Compound, Space group, Case, Functional, Remark, Result, experiment
magnesium monoxide, -, +3.6% biaxial strain in the (110) plane, HSE06+BSE, -, refractive index at 589 nm including excitonic effects 1.880, "unstrained MgO (periclase, Fm-3m): refractive index 1.74 (visible light)"
Zn2Al, I4/mmm, -, SevenNet-0 (machine-learned potential), doubtful: it relaxed to a cell whose proportions differ from the given one's by over 8%, ΔHf 0.0 eV/atom, -
Y4SiGe3, Cm, -, PBEsol, -, average DOS within approximately ±0.4 eV of the Fermi level 0.515 states/eV per atom; highest phonon frequency at q = 0 for the cell used in the calculation 295.3 cm⁻¹; ΔE_mix vs. Cmcm YSi and Cmcm YGe 3.719 meV/atom, -
Cd-Nb-Ir compound CdNbIr2, #123, -, BEEF-vdW, -, C13 137.3 GPa; C33 228.7 GPa; C44 79.81 GPa; Poisson's ratio (Hill) 0.326; longitudinal wave speed cL in a polycrystal 4.141 km s⁻¹; transverse wave speed cT in a polycrystalline solid 2.104 km s⁻¹, -